DFT results

formula & space group & system & theory & remark & result \\
\hline
Sr$_2$BaBN$_3$ & #123 & - & PET-OMAD-S (machine-learned potential) & - & V/N 18.4 Å3/atom \\
ordered Sn$_{0.5}$Ge$_{0.5}$ & #12 & at 2 GPa & DFT-PBEsol & without LO-TO splitting & highest phonon wavenumber at q = 0 (without LO–TO splitting) 273 cm^-1 \\
In$_2$GaTe$_3$ & #164 & +2% biaxial strain in (0001), no Poisson relaxation & DFT-HSE06 & - & calculated E$_g$ 0.00 eV \\
TiCoNiAl & F-43m & - & PET-OMat-S (machine-learned potential) & without LO-TO splitting & highest phonon wavenumber at q = 0 (without LO–TO splitting) 324 cm^-1 \\